Calculated properties

1. dissociation of adsorbed H2O2 into 2 adsorbed OH on Rh(111) with 3.0 preadsorbed PF3 per nm², periodic surface cell of 1.01 square nanometres: optB88-vdW//rev-vdW-DF2 (remark: not checked against measurements) ΔE_rxn (species adsorbed separately) -2.80 eV
2. Ir(C2H4)2* dissociation into Ir(C2H4)* and C2H4* on Ir(100): optB88-vdW//rev-vdW-DF2 (remark: this method puts whole depositions too far uphill; a bond is so stretched that an adsorbate may be little more than its pieces) ΔE_rxn (species adsorbed separately) -0.28 eV